DFT results

At the r2SCAN level, a (100) slab of LaZnSi in I-4m2 (4.2 Å film) shows an avg. NN distance rNN of 2.583 Å, a z_max − z_min of the slab's atomic positions of 3.341 Å and a minimum interatomic distance of 2.319 Å. According to HSE06+D3, a sheet of PbZnSeTe in P3m1 (1 layer) has an avg. NN distance rNN of 2.684 Å, a height difference Δz between the highest and lowest atoms of 4.992 Å and a lattice parameter a of 4.264 Å. According to r2SCAN, the (100) surface of LaRhAsO in P4/nmm (4.1 Å film) has an avg. NN distance rNN of 2.313 Å, a z_max − z_min of the slab's atomic positions of 2.883 Å and a minimum interatomic distance of 2.282 Å. According to r2SCAN, the (100) surface of TlGaSe2 in I4/mcm (11.9 Å film) has an avg. NN distance rNN of 2.633 Å, a z_max − z_min of the slab's atomic positions of 10.60 Å and a minimum interatomic distance of 2.412 Å. According to r2SCAN, a (001) slab of Hf2Ni3Cu4 in C2/m (18.1 Å film) has an avg. NN distance rNN of 2.485 Å, a z_max − z_min of the slab's atomic positions of 16.24 Å and a minimum interatomic distance of 2.356 Å. At the r2SCAN level, a (110) slab of MoCo2Al in P4/mmm (7.6 Å film) shows an avg. NN distance rNN of 2.430 Å, a z_max − z_min of the slab's atomic positions of 6.121 Å and a minimum interatomic distance of 2.365 Å. At the PBEsol level, a sheet of UWO4F4 shows an avg. NN distance rNN of 1.905 Å, a height difference Δz between the highest and lowest atoms of 3.542 Å, a lattice parameter a of 3.952 Å, a cell length b of 6.964 Å, an avg. distance from U to its 2 NNs of 1.746 Å and an avg. distance from W to its 2 NNs of 1.771 Å. According to r2SCAN, a (100) slab of GaAlNAs in Pmn21 (8.7 Å film) has an avg. NN distance rNN of 2.024 Å, a z_max − z_min of the slab's atomic positions of 8.170 Å and a minimum interatomic distance of 1.802 Å. At the HSE06 level, a (10-11) slab of lanthanum yttrium oxide in P6/mmm (8.1 Å film) shows an avg. NN distance rNN of 2.232 Å, a z_max − z_min of the slab's atomic positions of 6.680 Å and a minimum interatomic distance of 2.155 Å. At the r2SCAN level, a (10-10) slab of ScRhAs in P-62m (11.4 Å film) shows an avg. NN distance rNN of 2.590 Å, a z_max − z_min of the slab's atomic positions of 10.20 Å and a minimum interatomic distance of 2.491 Å. According to r2SCAN, a (010) slab of TaNb2Mo2Si10 in Fmmm (8.0 Å film) has an avg. NN distance rNN of 2.519 Å, a z_max − z_min of the slab's atomic positions of 6.308 Å and a minimum interatomic distance of 2.512 Å. According to r2SCAN, a (11-20) slab of Zr2Ni3Sn2 in R3m (10.9 Å film) has an avg. NN distance rNN of 2.596 Å, a z_max − z_min of the slab's atomic positions of 9.050 Å and a minimum interatomic distance of 2.492 Å. According to HSE06, the (100) surface of TlHfSe2Cl in P21/m (8.2 Å film) has an avg. NN distance rNN of 2.655 Å, a z_max − z_min of the slab's atomic positions of 6.358 Å and a minimum interatomic distance of 2.415 Å. According to r2SCAN, a (10-10) slab of Y2Zn6Ge3 in P-62m (6.5 Å film) has an avg. NN distance rNN of 2.594 Å, a z_max − z_min of the slab's atomic positions of 5.067 Å and a minimum interatomic distance of 2.460 Å. At the HSE06 level, a (100) slab of Cd5HgTe6 in C2 (6.9 Å film) shows an avg. NN distance rNN of 2.790 Å, a z_max − z_min of the slab's atomic positions of 5.036 Å and a minimum interatomic distance of 2.775 Å. According to r2SCAN, a (11-20) slab of CaRhSb2 in R3m (6.4 Å film) has an avg. NN distance rNN of 2.749 Å, a z_max − z_min of the slab's atomic positions of 4.914 Å and a minimum interatomic distance of 2.582 Å. At the r2SCAN level, a (11-20) slab of Ti4GaGeN2 in P-6m2 (6.0 Å film) shows an avg. NN distance rNN of 2.154 Å, a z_max − z_min of the slab's atomic positions of 5.028 Å and a minimum interatomic distance of 1.928 Å. According to PBEsol, a (010) slab of MnCo3Ga2 in Cmmm (5.9 Å film) has an avg. NN distance rNN of 2.408 Å, a z_max − z_min of the slab's atomic positions of 4.028 Å and a minimum interatomic distance of 2.361 Å. According to r2SCAN, the (100) surface of Sr2Ga3 in Fdd2 (10.4 Å film) has an avg. NN distance rNN of 2.794 Å, a z_max − z_min of the slab's atomic positions of 9.905 Å and a minimum interatomic distance of 2.482 Å. According to HSE06, a (010) slab of AuSnInSe3 in Cmcm (13.9 Å film) has an avg. NN distance rNN of 2.589 Å, a z_max − z_min of the slab's atomic positions of 12.73 Å and a minimum interatomic distance of 2.422 Å. At the HSE06 level, the (001) surface of Bi2SO6 in C2/c (11.7 Å film) shows an avg. NN distance rNN of 1.771 Å, a z_max − z_min of the slab's atomic positions of 10.44 Å and a minimum interatomic distance of 1.463 Å. According to r2SCAN, the (11-20) surface of YHfPt4Ga2 in P-6m2 (4.3 Å film) has an avg. NN distance rNN of 2.606 Å, a z_max − z_min of the slab's atomic positions of 2.136 Å and a minimum interatomic distance of 2.553 Å. According to r2SCAN, a (010) slab of Sr2MgPt2Sn3 in Cm (8.8 Å film) has an avg. NN distance rNN of 2.790 Å, a z_max − z_min of the slab's atomic positions of 7.179 Å and a minimum interatomic distance of 2.641 Å. At the HSE06+D3 level, a sheet of SnTeS4 in C2/m (2 layers) shows an avg. NN distance rNN of 2.579 Å, a height difference Δz between the highest and lowest atoms of 9.168 Å and a mean interlayer d-spacing of 6.161 Å.